First-principles data

compound, symmetry, system, method, ionization energy [eV]
ordered Ge0.25Si0.75O2(10-10) slab, P3_221, "outermost layer a half-occupied layer of Si, subsurface 2 O, from the bulk band edges", r2SCAN, 8.28